* ordered Ge1.5Si1.5N4 [No. 44], biaxially strained by -1% in the (001) plane: DFT (PBEsol) volume 9.2 Å3/atom
* C1 N2 Nb2 V1 [No. 12], at a pressure of 8 GPa: DFT (PBE) D(E) averaged from about 0.4 eV below to about 0.4 eV above EF 0.503 states/eV per atom
* ordered Ge0.3125Si0.6875 [No. 6], (001) biaxial strain, ε∥ = +1%, ε⊥ = 0: PBE0@PBE theoretical energy band gap 1.67 eV
* Ru1 W1 [No. 187]: DFT (PBEsol) D(E) averaged from about 0.2 eV below to about 0.2 eV above EF 0.791 states/eV per atom, average Fermi velocity 5.154 10⁵ m/s